trigonal Ga5AlSb4As2 (P3m1); hybrid DFT (HSE06); electronic DOS in a window of about ±0.4 eV centered on the Fermi energy: 0.035 states/eV per atom; Voigt–Reuss–Hill shear modulus: 34.15 GPa; VRH-averaged elastic modulus E: 84.78 GPa; elastic stiffness constant C11: 100.2 GPa; elastic stiffness constant C12: 32.28 GPa; elastic stiffness constant C13: 26.39 GPa